{"compound": "a 4-atom Mo cluster on monolayer MoS2", "system": "unreacted with the surface", "method": "rev-vdW-DF2", "remark": "the same calculation in r2SCAN+rVV10 missed its lab check; rests on an intact structure that is metastable against reacting with the surface; the flat form isn't level", "energy of the heaped or upright form less the flat-lying form [eV]": -0.74}
{"compound": "aqueous-phase [Au(NH3)(OH)]", "system": "linear geom., spin mult. 1", "method": "B3LYP-D4/C-PCM with 12 explicit outer waters", "remark": "a structure keeps a stray imaginary mode", "mean bond length from Au to ammonia [Å]": 2.054, "mean bond length from Au to hydroxide [Å]": 2.037, "number of hydrogen bonds donated to the outer waters": 2, "number of hydrogen bonds accepted from the outer waters": 3}